First-principles data

| Compound | Space group | Case | Functional | Result |
|---|---|---|---|---|
| Sr2PtNiO6 | R-3 | (11-20)-oriented surface, 11.1 Å thick film | HSEsol | calculated Eg (direct) 0.771 eV |
| ScRh2CoB | P4/mmm | Mn substituting for Rh, 1 in 12 | DFT (r2SCAN) | a 4.083 Å; lattice parameter c 3.897 Å; ⟨d⟩ from the doped site to its 2 NNs 1.985 Å; lattice volume change on a per-atom basis -0.207 % |
| FeGa4Al | I4/mcm | - | TASK | D(E) averaged from about 0.4 eV below to about 0.4 eV above EF 0.353 states/eV per atom; electron spin polarization in an energy window around EF -41.18 %; largest atomic spin magnetic moment 1.858 μ_B |
| CsKO | C2/m | - | hybrid DFT (HSE06) | calculated Eg (direct) 1.702 eV |
| BaZn2Al | R3m | (11-20)-oriented surface, 8.7 Å thick film | hybrid DFT (HSE06) | work function φ 2.78 eV |
| Co3Ga2Al2 | R-3m | - | SOGGA | atomic volume 12.5 Å3/atom |
| Cd6SnO8 | Fm-3m | - | DFT (r2SCAN) | electron band mass 0.18 m₀ |
| V4MoIr5 | P4/mmm | (110)-oriented surface, 3.9 Å thick film | DFT (LDA) | work function φ 4.49 eV |
| Mg2Pt4Pd2B | - | (101) film, about 9 Å thick ({111} on the underlying cubic axes) | BEEF-vdW | work function φ 5.16 eV |
| Mg3LaY2Ir3 | Amm2 | (010)-oriented surface, 12.5 Å thick film | r2SCAN+SOC | work function φ 3.00 eV |
| SnReS4 | Pmma | atomically thin sheet, 2L | DFT (r2SCAN) | work function φ 3.47 eV |
| Fe2Co2Ni | R3m | (11-20)-oriented surface, 7.4 Å thick film | DFT-PBEsol | surface energy per unit area 2.75 J/m² |